Computed values

Li5In4 (space group P-3m1) by SCAN+rVV10 -> density of states within about 0.2 eV of the Fermi level 0.158 states/eV per atom
Fr$_2$MoOI$_5$ (space group I4mm), uniaxial strain ε = -1.5% along [110] by r2SCAN (remark: not the ground state) -> largest spin moment on one atom 0.462 μB, energy relative to the unstrained cell 0.288 meV/atom, uniaxial stress, positive in tension -0.143 GPa